Simulation summary

| Crystal | Symmetry | Method | Remark | Enthalpy of mixing ΔH_mix from the R3 end members SnBi2PbO6 and SnLa2PbO6 [meV/atom] |
|---|---|---|---|---|
| SnLaBiPbO6 | R3, rhombohedral | DFT (PBEsol) | doubtful: the cell and its end members may not have kept one structure | 12.83 |